α-cristobalite SiO2(101) with 4.9 single silanols per nm², Sb atom (in C2H5OSb; bonded to O, and to O of the surface) of the adsorbed product of the step O-Sb(OEt)2* + H → O-Sb(OEt)* + EtOH (earlier: Sb(OEt)3 binds at O-H and loses OEt as EtOH), coverage 0.61 per nm²
functional: r2SCAN ΔSCF on r2SCAN+rVV10 geometries
remark: its lab check passed, but had no case like this; its calibration, in a metal, may not carry over; the product may have lower forms; less sure, as electrons probably drifted into a level that the hole pulls down; about the mean of a spin-split line
Sb 3d5/2 core ionization energy (relative to the vacuum level of the surface with no adsorbate, calibrated using one experimental peak): 535.62 eV